Si: the Si(001) surface with 1 Cl, 1 P and 4 H added, structure f99172 was studied in r2SCAN meta-GGA, where its energy from the start equals -1.20 eV.